Computed values

HfNi2B2 in I4/mmm, (100) surface, 8.5 Å film / DFT (PBEsol) / calculated VBM–CBM gap 0.0 eV
nickel silicide (Ni4Si) in I4/m, No. 87, (110) surface, 11.5 Å film / r2SCAN+rVV10 / calculated VBM–CBM gap 0.0 eV
GaAl3N2P2 in P3m1, (11-20) surface, 8.7 Å film / HSE06 hybrid DFT / calculated VBM–CBM gap 1.9 eV
barium hafnium phosphide (BaHfP2) in C2/m, No. 12 / HISS / calculated VBM–CBM gap 0.0 eV